Formula & Symmetry & Case & Functional & Result \\
\hline
CaFeGe$_2$Mn & I$\bar{4}$m2 & - & r2SCAN with spin–orbit coupling & orbital moment of Mn for c-axis magnetisation 0.014 Bohr magnetons; orbital moment of Fe for c-axis magnetisation 0.060 Bohr magnetons; manganese orbital moment m$_{orb}$ for S ∥ a 0.017 Bohr magnetons; iron orbital moment m$_{orb}$ for S ∥ a 0.065 Bohr magnetons \\
Au2VBr6 & C2/c & 197Au Mössbauer spectrum & r2SCAN+rVV10 & Au Mössbauer ΔE$_Q$ -3.11 mm/s; electric field gradient (EFG) V$_{zz}$ at gold nuclei -28.9 ×10²¹ V/m²; asymmetry parameter of the electric field gradient at Au 0.29 \\
AuTh$_2$ & I4/mcm & - & DFT (r2SCAN) & magnitude of the Au quadrupole coupling constant 81.5 MHz; highest NQR transition frequency for Au 40.8 MHz \\
Fe$_5$Si & P4/mmm & - & r2SCAN with spin–orbit coupling & orbital moment of Si for c-axis magnetisation -0.002 Bohr magnetons; silicon orbital moment m$_{orb}$ for S ∥ a -0.002 Bohr magnetons \\